Computed values

Calculations on Cd3ZnSe3Te in Cm (at 3 GPa) with GGA-PBEsol yield a calculated band gap of 0.49 eV.
With HSE, we obtain for CuRhCa$_2$N in P4/mmm, No. 123 a calculated band gap of 0.00 eV.
Calculations on PbGe3Te8 in P422 with optB86b-vdW (remark: doubtful: it includes the strain energy of another functional's geometry) yield an energy of formation of 0.00 eV/atom.
With GGA-PBEsol, we obtain for Ta5Mo2 in R-3m (remark: without LO-TO splitting) a top optical phonon of 218 cm-1.
Calculations on CuMo$_7$ in P4/mmm, No. 123 (at the lattice parameters of Mo$_7$Ag) with HISS yield a density of states within about 0.2 eV of the Fermi level of 0.652 states/eV per atom.
Calculations on HgRbCsGeSe$_4$ in I222, No. 23 with WC yield a mean electron mass of 0.46 m_e.
Calculations on NbTl$_3$O$_4$ in Imm2, No. 44 (2 GPa) with GGA-PBEsol yield a calculated band gap of 2.10 eV.
Calculations on γ-indium(II) selenide (sheared by +1.12% between the [1$\bar{1}$00] and [11$\bar{2}$0] axes) with rVV10 (remark: doubtful: the gap is so narrow that the bands may be crossed or inverted) yield a calculated smallest direct gap of 0.076 eV. Measurements on unstrained InSe (rhombohedral, R3m) find a smallest direct gap of 1.35 eV.
With SevenNet-0 (machine-learned potential), we obtain for VLaNaO$_4$ in P4/nmm, No. 129 (under uniaxial strain of -2.25% in the [001] direction) (remark: not the ground state) a volume of 13.3 Å³/atom.
With r²SCAN, we obtain for AuNb in P4/nmm, No. 129 a volume of 17.7 Å³/atom.
With SevenNet-l3i5 (machine-learned potential), we obtain for FeNi2HgN in P4/mmm an elastic constant C44 of 44.38 GPa, a Poisson's ratio (Hill average) of 0.379, a longitudinal speed of sound in a polycrystal of 4.971 km/s, a transverse speed of sound in a polycrystal of 2.198 km/s and an elastic Debye temperature of 326.0 K.
Calculations on VTa$_5$C$_3$ in P3m1, No. 156 with LDA yield a calculated band gap of 0.00 eV.
Calculations on In$_2$MgBa in Fm$\bar{3}$m, No. 225 with LDA yield a lowest optical phonon at the zone centre (negative if imaginary) of 71.41 cm⁻¹.
Calculations on MoCr$_2$Nb$_2$Ta in Cmmm, No. 65 (+2.4% biaxial strain parallel to (010)) with SCAN yield a density of states within about 0.2 eV of the Fermi level of 0.803 states/eV per atom.
With PBEsol+DMFT, we obtain for Pt$_6$MoTi in P4/mmm, No. 123 a largest lasting moment of a d shell in the paramagnet of 0.856 μB, a largest instantaneous moment of a d shell of 1.975 μB and a mass enhancement of the quasiparticles of 1.341.
With MACE-MPA-0 (machine-learned potential), we obtain for Ni$_3$CrS$_4$ in P$\bar{4}$3m, No. 215 a bulk modulus of 57 GPa.